Simulation summary

[HSE06] rock-salt CaSe (Fm-3m), +0.5% uniaxial strain along [111]: computed smallest direct gap = 4.050 eV [measured: unstrained CaSe (NaCl type, Fm-3m): smallest direct gap 4.9 eV (single crystal, 2 K, direct gap at X point)]
[RS-DDH] BaSrTe2 (R3m), lattice fixed to that of BaCaTe2: computed smallest direct gap = 3.027 eV